First-principles data

4H-SiC(000-1):H (1 ML H on the top C layer) after substitution of 9.2 H nm⁻² by Br, 0.98 nm² cell | r2SCAN+rVV10 (remark: a rebuilt layer, which a real surface needn't reach; on the hexagonally stacked one of this polytype's two terraces) | mean net atomic charge (Bader) of added Br with 1 Si neighbours: -0.70 e | ⟨d(Br–Si)⟩ for added Br bonded to 1 Si: 2.200 Å